Computed values

[HSE06-D3(BJ)//r2SCAN+rVV10] fivefold-coordinated site on the α-AlF₃ (011̄2) surface, reaction Al* + 3 F* + SiBr4(g) → Al vacancy + AlF2Br(g) + SiFBr3(g) at a top Al atom (originally bonded to 5 F), 1.92 nm² cell (remark: r2SCAN+rVV10 missed its lab check on which materials etch): overall reaction energy per removed atom = 4.97 eV
[RPBE//r2SCAN+rVV10] bulk MgO in Fm-3m, etch reaction MgO(s) + 2 HCl(g) + 2 NH3(g) → MgCl2(NH3)2(g) + H2O(g) (remark: only r2SCAN+rVV10 has a lab check's verdict): overall reaction energy per removed atom = -1.29 eV